Computed values

We ran r2SCAN meta-GGA on Cu5Pb (space group C2/m) and found that its volume is 14.1 Å³ per atom.
When TaNbC₂ (space group C2/m, #12) (C2/m-ordered) is calculated with PET-OMAD-S (machine-learned potential), the formation energy is -0.66 eV per atom.
When HfTiGe₂O₈ (space group I-4, #82) (ε_biax = +1.6% in the (001) plane) is calculated with r2SCAN meta-GGA, the lattice constant a is 4.855 Å, the lattice constant c is 10.24 Å, the density is 6.877 g/cm³, the mean distance to the nearest neighbour is 1.839 Å, the shortest distance from Hf to its first shell of neighbours is 2.116 Å and the longest distance from Hf to its first shell of neighbours is 2.242 Å.
When CaTiN2 (space group Pmmn) is calculated with GGA-PBEsol, the elastic Debye temperature is 574.3 K.